We ran r2SCAN+rVV10 on the reaction Ru(dmbd)(CO)3 → Ru(dmbd)(CO)2* + CO (Ru(dmbd)(CO)3 = tricarbonyl(2,3-dimethylbutadiene)ruthenium) on clean a-HfO2 surface (surface cell area 1.19 nm²) (remark: one patch of a glass that a learned potential made) and found that its Bader charge of the reacting O atom at the transition state is -1.32 e, its Bader charge of the reacting Ru atom at the transition state is 0.90 e and its Bader charge of the reacting C atom at the transition state is 0.93 e.

When the reaction MoOF4 → MoF4* + O* on clean c-TaN(100), distorted (surface cell area 1.54 nm²) is calculated with RPBE//r2SCAN+rVV10 (remark: not checked against measurements; a structure isn't fully relaxed; its electronic state is in doubt; other bonds change too; the ideal slab's distortion is peculiar to this cell), the reaction energy (from the separated reactants to the adsorbed products) is -4.47 eV.

We ran transition-state theory on optB88-vdW//r2SCAN+rVV10 on Mo(CO)6 adsorbed on a full inhibitor layer of aniline (bound by aniline → C6H6N* + ½ H2; 4.5 per nm²), less one molecule per cell, on clean (100)-oriented TiN surface (10 Pa gas pressure, 1.78 nm² cell) (remark: not checked against measurements; its electronic state is in doubt; with estimated vibrations) and found that its log10 of the equilibrium fractional coverage by the intact molecule, ignoring reactions (250 °C) is -6.2.

We ran transition-state theory on r2SCAN+rVV10 on the reaction MoCl5 → MoCl4* + Cl* on (2×1) oxygen-covered W(110) surface (½ ML in threefold sites) (10 Pa gas pressure, 1.13 nm² cell) (remark: this method missed its lab check on sticking probabilities; an upper limit; no saddle was found) and found that its log10 of the net rate per site in s⁻¹, ignoring competing reactions (150 °C) is 4.2, its log10 of the net rate per site in s⁻¹, ignoring competing reactions (250 °C) is 4.1, its log10 of the net rate per site in s⁻¹, ignoring competing reactions (350 °C) is 4.1 and its log10 of the net rate per site in s⁻¹, ignoring competing reactions (450 °C) is 4.1.